With hybrid DFT (HSE06), we obtain for monoclinic HfO2 (P21/c), 12.5% Ce on cation sites, with adjacent dopant planes stacked along the polar phase's c axis (stress-free, Hf28Ce4O64 cell) (remark: not checked against measurements) a calculated band gap (counting any defect levels) of 4.0 eV.
With DFT (PBEsol), we obtain for polar Pca2₁ HfO2 containing Ca on 3.12% of cation sites together with compensating O-site vacancies on 1.56% of O sites ((001) film at +3% biaxial strain, one quasi-random Hf31CaO63 cell) (remark: not checked against measurements) a calculated band gap (counting any defect levels) of 3.6 eV.
With HSE06 on r2SCAN+rVV10 geometries, we obtain for antipolar orthorhombic (Pbca) ZrO2 with Ge on 12.5% of the cation sites, with the dopants clustered on neighbouring sites (stress-free, Zr28Ge4O64 cell) (remark: not checked against measurements) a calculated band gap (counting any defect levels) of 5.0 eV.
Calculations on α-PbO2-type TiO2 with 2 Mg for Ti and 2 O vacancies in 8 formula units (lowest arrangement found, stress-free, space group P1) with HSE06 on r2SCAN+rVV10 geometries (remark: not checked against measurements; the α-PbO2-type cell is probably only metastable; the α-PbO2-type cell is partly reconstructed; the α-PbO2-type cell's phonons weren't tested) yield a calculated band gap of 4.5 eV.